Simulation summary

Compound, Symmetry, Functional, Enthalpy of formation [eV/atom]
Ga4NAs2Sb, I-4, HSE06, -0.23
ordered ZnTe0.75Se0.25, Cm, PBEsol, -0.32